First-principles data

We ran B3LYP-D4/C-PCM on the second transition state in the aqueous oxidation of the Si-H bond of Si(OSiH3)3-H (a cluster model of silicon's native oxide) by H2O2 (3 further explicit waters, etchant at 1 mol/L, multistep oxidation; at this point: H-O forms, Si-H breaks, O-O breaks and H transfer) and found that its Si-H distance (bond to the leaving group) is 1.588 Å and its magnitude of the imaginary frequency is 665 cm-1. We ran HSEsol on Zn on Ga's site next to Zn on Ga's site in InGaZnO4 (space group P2/m) (with its cations ordered, in its lowest form at each charge) (remark: the supercell may bias an open shell's anisotropy; not checked against measurements) and found that its lowest principal value of the elastic dipole (positive if it expands the crystal) (charge +1, Fermi level at the valence band top) is 3.6 eV, its middle principal value of the elastic dipole (positive if it expands the crystal) (charge +1, Fermi level at the valence band top) is 6.7 eV and its highest principal value of the elastic dipole (positive if it expands the crystal) (charge +1, Fermi level at the valence band top) is 7.2 eV.